Calculated properties

Ba2Ag2AsBi (P-6m2, no. 187); PBEsol; B_0: 45 GPa
Mg2Pb3S3Se2 (R3m, no. 160); LDA; atomic volume: 22.9 Å^3/atom
ScNbO4 (scandium orthoniobate) (Cmc2_1, no. 36), (001)-plane biaxial strain: +2.4%; HSE06 (remark: doubtful: two programs disagree under PBEsol); d_min(O–first shell): 1.779 Å
CdSnAs2 (cadmium tin diarsenide) (P-4m2, no. 115), (001) in-plane biaxial strain of +2.4%, no out-of-plane cell relaxation; mBEEF; theoretical band-gap energy: 0.00 eV [lab value: unstrained CdSnAs2 (chalcopyrite, I-42d): band gap = 0.26 eV (298 K)]